Calculated properties

Compound & Case & Method & Remark & Thermodynamically stable charge state for E$_F$ at the ZnO valence band maximum [e] & Stable defect charge state at E$_F$ = E$_C$ of ZnO [e] \\
\hline
Zn vacancy near the interface of amorphous Al2O3 on ZnO(11-20) & distance from interface 1 into the ZnO: 2.3 Å & TASK & one site in one model; shallow levels aren't counted & 1 & -2 \\